{"formula": "Fe1 Ga7 N1", "sg": "No. 107", "xc": "PBEsol", "remark": "doubtful: the cell and its end members may not have kept one structure", "mixing energy relative to Fe₈N and Ga₈N in the I4/mmm structure [meV/atom]": 66.95}